Computed values

HSE06 hybrid DFT gives an Ar interstitial (Ar_i) in GeSi3 (space group P-4m2, No. 115) (alloy with an ordered atomic arrangement) a nearest-neighbour Ar–Si distance, charge state 0 of 2.55 Å.